First-principles data

When an O atom (neighbours Zn at 1.92 Å (which has 4 O), In at 2.15 Å (5 O), In at 2.25 Å (6 O), In at 2.33 Å (6 O)) in amorphous In-Ga-Zn oxide (In:Ga:Zn = 5:1:6) (defect-free, quenched sample 4, 1 eV broadening, energy scale calibrated to ZnO's measured peak) is calculated with r2SCAN with half a core hole (remark: such values missed their lab check; a learned potential made the glass), the onset of the O K-edge absorption (where the cross-section reaches 0.25 Mb) is 531.52 eV, the centroid of the O K-edge absorption (over 528 to 548 eV) is 538.35 eV, the peak energy of the O K-edge absorption (1st of 3 peaks) is 533.5 eV, the peak energy of the O K-edge absorption (2nd of 3 peaks) is 539.1 eV and the peak energy of the O K-edge absorption (3rd of 3 peaks) is 544.5 eV. We ran ωB97M-V//r2SCAN+rVV10 on the etch step *Hf + *OH + HCl(g) + H2O(g) → *Hf-Cl + H2O(g) + H2O(g) (HCl turning OH into H2O, with H2O as the proton's relay) on hydroxylated monoclinic HfO2(-111), with 2.3 terminal OH, 2.3 bridging OH and 2.3 H2O per nm² (1.31 nm² cell) (remark: not checked against measurements) and found that its co-adsorption energy of both molecules before reaction (negative if bound) is -1.31 eV, its reaction energy (from the separated reactants to the separated products) is -0.45 eV, its reaction energy (from the separated reactants to the adsorbed products, before desorption) is -1.96 eV and its desorption energy of both gaseous products is 1.51 eV.